Computed values

Compound & Space group & Case & Functional & Remark & Result \\
\hline
3R-molybdenum disulfide & R3m, #160 & at p = 2 GPa & GLLB-SC & - & calculated band gap 0.98 eV \\
orthorhombic AlFeK2F7 & Imma, #74 & - & r2SCAN & - & largest spin moment on one atom 3.710 μB \\
tetragonal Si2Bi2O & I4/mmm, #139 & at p = 3 GPa & MS2 & - & calculated band gap 0.00 eV \\
trigonal MnCrSe2 & P-3m1, #164 & at p = 10 GPa & LDA & not the ground state & net moment 1.65 μB/atom \\